crystal & space group & theory & remark & ΔE$_{mix}$ vs. I4mm Sr$_{2}$RhH$_{5}$ and I4mm Ba$_{2}$RhH$_{5}$ [meV per atom] \\
\hline
Ba1 H10 Rh2 Sr3 & Pmm2 & hybrid DFT (HSE06) & - & 7.531 \\
Ba1 H5 Rh1 Sr1 & Imm2 & AM05 & doubtful: it includes the strain energy of another functional's geometry & 9.743 \\